r2SCAN gives the (F<sub>O</sub> + Nb<sub>Hf</sub>) complex in m-hafnium dioxide a lowest energy found relative to the nearest pair (charge +2, 4.87 Å apart) of -0.19 eV and a lowest energy found relative to the nearest pair (charge +2, 4.98 Å apart) of -0.18 eV. r2SCAN gives the (Ge<sub>Zr</sub> + Hf<sub>Zr</sub>) complex in monoclinic zirconium oxide a lowest energy found relative to the nearest pair (charge 0, 4.56 Å apart) of 0.01 eV. r2SCAN predicts that the (As<sub>Si</sub> + B<sub>Si</sub>) complex in elemental silicon has a lowest energy found relative to the nearest pair (charge 0, 3.85 Å apart) of -0.01 eV, a lowest energy found relative to the nearest pair (charge 0, 4.52 Å apart) of 0.05 eV and a lowest energy found relative to the nearest pair (charge 0, 5.45 Å apart) of 0.09 eV. r2SCAN gives the (F<sub>N</sub> + O<sub>N</sub>) complex in gallium(III) nitride a lowest energy found relative to the nearest pair (charge +3, 4.5 Å apart) of -0.30 eV.